Calculated properties

Task: estimate the r2SCAN+U result for Cu2NiSnO4 (P2/m).
Answer: isochoric specific heat at 298 K 0.423 J/(g K)

Task: estimate the HSE06 with spin–orbit coupling result for holes in GaN.
Answer: highest power factor over relaxation time (300 K) 13 ×10¹⁰ W/(m K² s), highest power factor over relaxation time (600 K) 38 ×10¹⁰ W/(m K² s) and highest power factor over relaxation time (900 K) 65 ×10¹⁰ W/(m K² s)

Q: What does r2SCAN+rVV10 give for 4H-NbSe2 (P-6m2)?
A: The mean phonon frequency (Nb) is 197 cm-1 and the mean phonon frequency (Se) is 167 cm-1.

Task: estimate the r2SCAN with spin–orbit coupling result for HgCdTe2 (Cm) (remark: The undoped crystal's own electrons and holes change the coefficient by 10 μV/K or more up to 10¹⁸ per cm³ at 300 K, up to 10¹⁹ at 600 K and up to 10¹⁹ at 900 K, and the second set's often at heavier doping and lower temperature too. Those values, of which some even have their sign reversed, hang on the gap, and on giving electrons and holes the same relaxation time. r2SCAN usually makes a gap too narrow. HSE06 gives these bands a gap of 0.46 eV).
Answer: undoped conductivity over relaxation time (best conducting, 300 K) 0.13 ×10¹⁸ per Ω m s, undoped conductivity over relaxation time (best conducting, 600 K) 0.64 ×10¹⁸ per Ω m s, undoped conductivity over relaxation time (best conducting, 900 K) 1.4 ×10¹⁸ per Ω m s, undoped conductivity over relaxation time (second, 300 K) 0.13 ×10¹⁸ per Ω m s, undoped conductivity over relaxation time (second, 600 K) 0.62 ×10¹⁸ per Ω m s and undoped conductivity over relaxation time (second, 900 K) 1.4 ×10¹⁸ per Ω m s

Q: What does r2SCAN+rVV10 give for MnCr2Se6 (C2/m) (at 300 K)?
A: The median speed (heat carriers along the best direction) is 1.8 km/s and the median lifetime (heat carriers along the best direction) is 18 ps.

Task: estimate the r²SCAN result for Dy3CuSnSe7 (P63) (at 300 K).
Answer: frequency below which heat is carried (50%) 28 cm-1 and frequency below which heat is carried (90%) 90 cm-1

Task: estimate the r2SCAN with spin–orbit coupling result for anti-K2NiF4-type Ba4Sb2O (remark: The undoped crystal's own electrons and holes change the coefficient by 10 μV/K or more up to 10¹⁸ per cm³ at 900 K, and the second set's often at heavier doping and lower temperature too. Those values hang on the gap, and on giving electrons and holes the same relaxation time. r2SCAN usually makes a gap too narrow. HSE06 gives these bands a gap of 0.95 eV).
Answer: undoped conductivity over relaxation time (a, 600 K) 0.0029 ×10¹⁸ per Ω m s, undoped conductivity over relaxation time (a, 900 K) 0.059 ×10¹⁸ per Ω m s, undoped conductivity over relaxation time (c, 600 K) 0.00046 ×10¹⁸ per Ω m s and undoped conductivity over relaxation time (c, 900 K) 0.010 ×10¹⁸ per Ω m s

Q: What does r²SCAN give for Ba3ZrSn2O9 (P-3m1) (at 600 K)?
A: The median free path (heat carriers) is 8.4 nm, the median speed (heat carriers) is 3.1 km/s and the median lifetime (heat carriers) is 3.5 ps.

Task: estimate the r2SCAN+rVV10 result for MgTe (R-3m).
Answer: vibrational free energy (50 K) 28 meV/atom, vibrational free energy (100 K) 23 meV/atom, vibrational free energy (200 K) -1 meV/atom, vibrational free energy (298 K) -35 meV/atom, vibrational free energy (600 K) -182 meV/atom and vibrational free energy (1000 K) -437 meV/atom

Q: What does r²SCAN give for La3Ga5GeO14 (P321) (remark: has imaginary modes; without LO-TO splitting)?
A: The highest zone-center phonon is 772 cm⁻¹.

Q: What does HSE06 with spin–orbit coupling give for holes in Al2SbP (I-42d)?
A: The Seebeck coefficient at 900 K (doping 1e+18 per cm³) is 692 μV/K, the Seebeck coefficient at 900 K (doping 1e+19 per cm³) is 494 μV/K, the Seebeck coefficient at 900 K (doping 1e+20 per cm³) is 303 μV/K and the Seebeck coefficient at 900 K (doping 1e+21 per cm³) is 138 μV/K.

Task: estimate the r²SCAN result for Sr3Ga3N5 (P-1) (at 600 K).
Answer: cubic forces at classical thermal displacements percent of harmonic 23, four phonon percent of heat carrying phonons scattering 13 and tunnelling percent of conductivity 25